N(O) in HfZrO₄ (HZO) [Pc] (O site, CN = 2 Hf + 2 Zr, ⟨d⟩ = 2.19 Å, M = 0 μB (q = +5) and 1 μB (q = +4), metastable geometry for q = +5) was studied in HISS (remark: it has rearranged away from the named sites; one charge is never the lowest (negative U); an unsure charge correction; a lower structure may be missing; the host also self-traps holes; such values missed their lab check), where its vertical photoionization energy (hole release from charge +5) equals 2.25 eV.
Fe(La) in hexagonal lanthanum(III) oxide (net magnetization 7 μB (q = +2), 6 μB (q = +1)) was studied in HSE06 (remark: the host also self-traps holes; such energies were too low in their lab check), where its vertical photoionization energy (hole release from charge +2) equals 1.88 eV.
The Hᵢ–F(O) pair in low quartz (silicon dioxide) (M_tot = 0 μ_B at q = +2, M_tot = 1 μ_B at q = +1, metastable state at q = +1) was studied in HSE06 (remark: one charge is never the lowest (negative U); the pair isn't bound at some charges; such energies were too low in their lab check), where its vertical photoionization energy (electron release from charge +1) equals 5.91 eV and its vertical emission energy if radiative (hole capture at charge +1) equals 1.91 eV.
Within HISS, the Oᵢ–Hᵢ pair in bixbyite indium sesquioxide (net magnetization 1 μB (q = 0), 0 μB (q = -1)) (remark: one charge is never the lowest (negative U); such values missed their lab check) is found to have a vertical photoionization energy (electron release from charge -1) of 2.87 eV.
Within r²SCAN, the Si(Hf)–Nb(Hf) pair in monoclinic hafnium dioxide (M_tot = 1 μ_B at q = 0, M_tot = 2 μ_B at q = -1, metastable state at q = -1) (remark: such energies were too low in their lab check) is found to have a vertical photoionization energy (electron release from charge -1) of 1.16 eV.
The V(O)–Ge(Al) pair in corundum (aluminium oxide) (net magnetization 1 μB (q = -2), 0 μB (q = -3)) was studied in r²SCAN (remark: the same atoms are lower as another defect; a lower electronic state was found; such energies were too low in their lab check), where its vertical photoionization energy (electron release from charge -3) equals 2.12 eV and its vertical emission energy if radiative (hole capture at charge -3) equals 5.03 eV.
F(O) in monoclinic zirconium oxide [P2₁/c] (O site, CN = 3 (Zr), d_avg = 2.09 Å, M = 0 μB (q = +1), 1 μB (q = 0)) was studied in HSE06 (remark: such energies were too low in their lab check), where its vertical photoionization energy (electron release from charge 0) equals 1.03 eV.